- Ni2Al3 (P-3m1), dissolved Bi, rich limits set by the pure elements or spontaneous vacancies, ignoring other compounds: DFT (r2SCAN) (remark: this method missed its lab check; this route is in doubt) Ni-rich equilibrium activation enthalpy of diffusion via V_Ni, with its most stable site as the zero of energy 7.07 eV, activation energy for Al-vacancy-mediated diffusion at equilibrium under Ni-rich conditions, referenced to the most stable site 2.79 eV, activation energy for Ni-vacancy-mediated diffusion at equilibrium under Al-rich conditions, referenced to the most stable site 2.81 eV, Al-rich equilibrium activation enthalpy of diffusion via V_Al, with its most stable site as the zero of energy 3.86 eV